Calculated properties

compound	space group	method	enthalpy of mixing ΔH_mix from the R3m end members In3Ga2P4Sb and In3Ga2As4Sb [meV/atom]
In6Ga4As3P5Sb2	Cm	PBEsol	5.451
In6Ga4As5P3Sb2	No. 8	PBEsol	5.558